Computed values

(010) H-LaBO3 surface, 5.1 Å slab
functional: DFT (PBE)
⟨dNN⟩: 1.566 Å
film thickness (nucleus to nucleus): 4.625 Å
shortest interatomic distance d_min: 1.346 Å

(11-20) CuAlNCl surface (space group P3m1, #156), 9.7 Å slab
functional: DFT (PBE)
⟨dNN⟩: 1.979 Å
film thickness (nucleus to nucleus): 9.728 Å
shortest interatomic distance d_min: 1.777 Å

(0001) corundum-type In2O3 surface, 9.6 Å slab
functional: DFT-LDA
⟨dNN⟩: 2.056 Å
film thickness (nucleus to nucleus): 7.321 Å
shortest interatomic distance d_min: 1.968 Å

rutile CrO2 (space group P42/mnm), (100) surface, 4.4 Å film
functional: DFT (PBEsol)
⟨dNN⟩: 1.780 Å
film thickness (nucleus to nucleus): 3.867 Å
shortest interatomic distance d_min: 1.775 Å